Simulation summary

Task: estimate the HSE06 result for HfTi₂Zn₃ (space group P4/mmm).
Answer: theoretical band gap 0.00 eV